LaPbSbO6 (No. 149)
functional: DFT (r2SCAN)
net moment: 0.00 μB per atom